Computed values

## HfO2 [Pca21], W on Hf's site, charge +1, spin 1/2, about C1 symmetry, nucleus: W with 7 O at 1.93 to 2.20 Å, part of the defect and with the most spin
DD-PBE0 on HSE06 geometries results
remark: transition-metal guests' couplings missed their lab check; the electron may be partly the host's own; the orbital term is left out, and may be large; the isotropic part lacks core polarization
axial hyperfine parameter b for ¹⁸³W (with A∥ = a + 2b): -33.8 MHz